Calculated properties

Ba3Mg2As4 (C2/m), Sr substituting for Ba (6-fold site), 1 in 12
functional: HSE06
remark: doubtful: it includes the strain energy of another functional's geometry
substitution energy: 0.04 eV

ScZr4N4 (I4/m), O substituting for N, 1 in 16
functional: SevenNet-l3i5 (machine-learned potential)
substitution energy: -1.61 eV